DFT results

When a Ga atom (bonded to 5 O; to 4 O without the defect; 3.04 Å from the defect) at interstitial H (charge -1; as H on metal; nearest metals Ga at 1.7 Å, Zn at 1.7 Å, Ga at 3.0 Å, In at 3.3 Å and Ga at 3.4 Å) in amorphous InGaZnO4 (a-InGaZnO4) is calculated with DFT-r2SCAN (remark: not checked against measurements; a learned potential made the glass; the structure isn't a minimum in HSE06; usually not the lowest form at this charge; without the cell's charged background, about 0.2 eV higher per unit of positive charge; with the core hole its sign may differ), the Ga 1s binding energy shift in the initial-state approximation, relative to the Ga mean in the pristine film is -0.06 eV and the initial-state Ga 1s core-level shift (CLS) from the same atom's binding energy in the pristine structure is -0.12 eV.
We ran DFT-r2SCAN on a Ga atom (bonded to 4 O; 3.86 Å from the defect) at an O vacancy holding two H (charge +2; as one H on metal and a hydroxyl; the missing O was bonded to 4 Ga; nearest metals Ga at 1.8 Å, Ga at 2.1 Å, Ga at 2.2 Å, Ga at 2.4 Å and Ga at 3.3 Å) in amorphous Ga2O3 (a-Ga2O3) (remark: not checked against measurements; a learned potential made the glass; without the cell's charged background, about 0.2 eV higher per unit of positive charge; with the core hole its sign may differ) and found that its Ga 1s binding energy shift in the initial-state approximation, relative to the Ga mean in the pristine film is -0.25 eV and its initial-state Ga 1s core-level shift (CLS) from the same atom's binding energy in the pristine structure is 0.19 eV.
When a Ga atom (bonded to 4 O; 3.76 Å from the defect) at an O vacancy (charge 0; the missing O was bonded to 1 In, 1 Ga and 2 Zn; nearest metals In at 1.5 Å, Zn at 2.2 Å, Zn at 2.3 Å, Ga at 2.7 Å and Zn at 3.5 Å) in amorphous indium gallium zinc oxide with an atomic ratio of In:Ga:Zn = 1:1:2 is calculated with DFT-r2SCAN (remark: not checked against measurements; a learned potential made the glass; with the core hole its sign may differ), the Ga 1s binding energy shift in the initial-state approximation, relative to the Ga mean in the pristine film is -0.49 eV and the initial-state Ga 1s core-level shift (CLS) from the same atom's binding energy in the pristine structure is -0.18 eV.
When a Ga atom (bonded to 4 O; 3.22 Å from the defect) at an O vacancy holding one H (charge +1; as H on metal; the missing O was bonded to 2 In and 1 Zn; nearest metals In at 1.9 Å, In at 2.2 Å, Zn at 3.0 Å, Ga at 3.2 Å and In at 3.7 Å) in amorphous In-Ga-Zn oxide (In:Ga:Zn = 3:1:1) is calculated with DFT-r2SCAN (remark: not checked against measurements; a learned potential made the glass; includes a lasting rearrangement of the glass; without the cell's charged background, about 0.2 eV higher per unit of positive charge; with the core hole its sign may differ), the Ga 1s binding energy shift in the initial-state approximation, relative to the Ga mean in the pristine film is 0.06 eV and the initial-state Ga 1s core-level shift (CLS) from the same atom's binding energy in the pristine structure is 0.10 eV.
When a Ga atom (bonded to 4 O; 2.60 Å from the defect) at an O vacancy (charge +2; the missing O was bonded to 2 Ga and 1 Zn; nearest metals Zn at 2.2 Å, Ga at 2.3 Å, Ga at 2.6 Å, Zn at 3.3 Å and Zn at 3.5 Å) in amorphous indium gallium zinc oxide with an atomic ratio of In:Ga:Zn = 1:2:1 is calculated with DFT-r2SCAN (remark: not checked against measurements; a learned potential made the glass; without the cell's charged background, about 0.2 eV higher per unit of positive charge; with the core hole its sign may differ), the Ga 1s binding energy shift in the initial-state approximation, relative to the Ga mean in the pristine film is -0.29 eV and the initial-state Ga 1s core-level shift (CLS) from the same atom's binding energy in the pristine structure is 0.11 eV.
We ran DFT-r2SCAN on a Ga atom (bonded to 4 O; 2.10 Å from the defect) at an O vacancy (charge +2; the missing O was bonded to 2 In, 1 Ga and 1 Zn; nearest metals Ga at 2.1 Å, In at 2.3 Å, Zn at 2.5 Å, In at 2.7 Å and Ga at 3.6 Å) in amorphous In-Ga-Zn oxide (In:Ga:Zn = 1:3:2) (remark: not checked against measurements; a learned potential made the glass; includes a lasting rearrangement of the glass; without the cell's charged background, about 0.2 eV higher per unit of positive charge; with the core hole its sign may differ) and found that its Ga 1s binding energy shift in the initial-state approximation, relative to the Ga mean in the pristine film is 0.24 eV and its initial-state Ga 1s core-level shift (CLS) from the same atom's binding energy in the pristine structure is 0.64 eV.
When a Ga atom (bonded to 4 O; 3.14 Å from the defect) at an O vacancy (charge 0; the missing O was bonded to 2 In and 1 Ga; nearest metals Ga at 1.5 Å, In at 1.7 Å, In at 2.7 Å, Ga at 3.1 Å and Ga at 3.2 Å) in amorphous indium gallium oxide with an atomic In:Ga ratio of 1:1 is calculated with DFT-r2SCAN (remark: not checked against measurements; a learned potential made the glass; with the core hole its sign may differ), the Ga 1s binding energy shift in the initial-state approximation, relative to the Ga mean in the pristine film is -0.23 eV and the initial-state Ga 1s core-level shift (CLS) from the same atom's binding energy in the pristine structure is 0.05 eV.
When a Ga atom (bonded to 5 O; 3.17 Å from the defect) at interstitial H (charge -1; as a hydroxyl; nearest metals Ga at 2.3 Å, Zn at 2.8 Å, Ga at 3.0 Å, Ga at 3.1 Å and Ga at 3.1 Å) in amorphous gallium zinc oxide with an atomic Ga:Zn ratio of 5:1 is calculated with DFT-r2SCAN (remark: not checked against measurements; a learned potential made the glass; metals trap two of the electrons, and in HSE06 such forms are almost never as stable as charge +1; without the cell's charged background, about 0.2 eV higher per unit of positive charge; with the core hole its sign may differ), the Ga 1s binding energy shift in the initial-state approximation, relative to the Ga mean in the pristine film is 0.07 eV and the initial-state Ga 1s core-level shift (CLS) from the same atom's binding energy in the pristine structure is 0.04 eV.